PET-OMat-S (machine-learned potential) predicts that Pt3In5Ga (I-4m2) (remark: without LO-TO splitting) has a highest-frequency Γ mode without LO–TO splitting of 158 cm⁻¹.

SevenNet-l3i5 (machine-learned potential) gives MnZnOTe (P3m1) (remark: without LO-TO splitting) a highest-frequency Γ mode without LO–TO splitting of 468 cm⁻¹.